VNbO4 in Pmma, neutral V vacancy, 24-atom cell, from the pure elements; DFT-PBE; ΔE_f: 1.54 eV
PtPdNi2Ge4 in Pm; BLYP; E_f: -0.22 eV per atom
t-ZrO2, (100) face, 12.7 Å film; revTPSS; calculated bandgap: 3.44 eV [experiment: bulk ZrO2 (tetragonal, P42/nmc): band gap 5.8 eV]
TiVO4 in Cmmm, (100) face, 9.7 Å film; DFT-PBEsol; DOS within ~0.2 eV of E_F: 0.347 states/eV per atom; spin polarisation in the vicinity of the Fermi level: 91.58 %; largest on-site spin moment: 0.975 μ_B